Simulation summary

Ti₂Mn₃Si (space group No. 194), neutral missing Si atom (v(Si)), 36-atom cell, from the pure elements by DFT (PBEsol) => formation enthalpy 3.75 eV